Simulation summary

At the level of a mean-field microkinetic model on rev-vdW-DF2 (worse than guessing on published processes), thermal ALD of NiAl on Al-terminated NiAl(100) from Ni(dmap)2, then Al(CH3CH(CH2)CH3)3 (doses: 10 Pa for 2 s then 100 Pa for 10 s, with 5 s purges, dmap: 1-dimethylamino-2-propoxide) (remark: this model missed its lab check; growth from the precursor alone may be false; the precursor already loosens a ligand as it lands; the model has no sink for the precursor's carbon, so any that stays limits growth; saturation is unsure, as dense layers rebuild the surface; by-products leave only because the model's crowding weakens their binding; unlimited, CVD-like growth from an endless supply of gas, with solid C favoured; the amount may depend on the film's assumed reach) shows a net growth per cycle of aluminum at a deposition temperature of 200 °C of 7500 atoms/nm², a net growth per cycle of nickel at a deposition temperature of 200 °C of 5500 atoms/nm², a net growth per cycle of aluminum at a deposition temperature of 300 °C of 160000 atoms/nm² and a net growth per cycle of nickel at a deposition temperature of 300 °C of 110000 atoms/nm².